Calculated properties

According to r2SCAN+rVV10, a surface Ga atom (bonded to 3 As, and to I of the adsorbate; 0.2 Å below the adsorbate-free surface's top heavy atom) beside reacted SiH2I2 (split into H2ISi (on As) and I (on Ga)) on pristine GaAs (110) facet (coverage 0.74 × 10¹⁴ cm⁻²) (remark: other products may be lower) has a min. Ga-As bond distance of 2.43 Å, a longest Ga–As bond length of 2.55 Å and an interatomic distance of the Ga-I bond (substrate to adsorbate) of 2.55 Å.